Simulation summary

When the Au–Fe complex (Au_Si–Fe_i) in Si (charge +1, spin 1, about Cs symmetry, nucleus: Au with 4 Si at 2.33 to 2.49 Å and 1 Fe at 2.59 Å, part of the defect, 2.59 Å from the atom with the most spin) is calculated with DD-PBE0 on HSE06 geometries (remark: transition-metal guests' couplings missed their lab check; may be spin-contaminated; the orbital term is left out, and may be large), the isotropic ¹⁹⁷Au hyperfine coupling a is 29.2 MHz and the axial ¹⁹⁷Au hyperfine coupling b (A∥ = a + 2b) is -4.55 MHz.